Computed values

r2SCAN run on zinc-blende ZnS (space group F-43m), Ag_{Zn}–V_{S} complex, charge +1, atom: Ag with 3 S at 2.42 Å, part of the defect finished: ground-state partial charge on silver from Bader analysis = 0.34 e
r2SCAN run on Ag on Ni's site in amorphous Ni50Zr50, mean over sites (remark: a learned potential made the glass) finished: Bader charge on the Ag atom = -1.40 e, volume of the Bader basin of Ag = 23.1 Å^3, atomic magnetic moment of Ag = 0 Bohr magnetons, d_min(Ag–X), X = any neighbouring atom = 2.62 Å
r2SCAN run on Nb (space group Im-3m), Ag migration by the vacancy mechanism, on Nb's site, paired with a vacancy of Nb finished: Bader charge on Ag at the saddle point = -0.81 e, magnetic moment of Ag at the transition state = 0 Bohr magnetons, transition-state relaxation volume = -7.5 Å^3, minimum Ag-Nb distance at the transition state = 2.85 Å
r2SCAN run on ZrC (space group Fm-3m), Ag on C's site finished: Bader charge on Ag = -0.86 e, Ag magnetic moment = 0 Bohr magnetons, relaxation volume ΔV_rel = 16.1 Å^3, shortest Ag-Zr interatomic distance = 2.60 Å, shortest Ag-C interatomic distance = 3.33 Å
r2SCAN run on Pd2Si (space group P-62m), Ag on Si's site, the lowest of the inequivalent sites finished: Bader charge on Ag = 0.04 e, Ag magnetic moment = 0 Bohr magnetons, relaxation volume ΔV_rel = 8.3 Å^3, shortest Ag-Pd interatomic distance = 2.62 Å, shortest Ag-Si interatomic distance = 3.20 Å
r2SCAN run on an extra Ag atom in borosilicate glass with four B to 15 Si, charge 0, mean over cells' lowest sites (remark: the glass is a bond-switching model) finished: Bader charge on the Ag atom = 0.09 e, N↑ − N↓ = 1 Bohr magnetons
r2SCAN run on Ag_i in amorphous GeSe, total charge +1, sample mean over the set of cells (remark: a learned potential made the glass) finished: atoms-in-molecules charge of Ag in the pre-migration state = 0.33 e, net magnetic moment (spin) before the hop = 0.0 Bohr magnetons, first-neighbor distance of Ag at the starting point of the migration path = 2.58 Å, initial-state strain energy of the glass matrix for migration = 0.26 eV
r2SCAN run on cobalt disilicide (space group Fm-3m), one extra Ag atom, kick-out configuration on an Co site finished: Bader charge on Ag = -0.97 e, Ag magnetic moment = 0 Bohr magnetons, relaxation volume ΔV_rel = 14.4 Å^3, shortest Ag-Si interatomic distance = 2.49 Å
r2SCAN run on tungsten (space group Pm-3n), Ag_{i} finished: Bader charge on Ag = -0.89 e, Ag magnetic moment = 0 Bohr magnetons, relaxation volume ΔV_rel = 23.4 Å^3, shortest Ag-W interatomic distance = 2.36 Å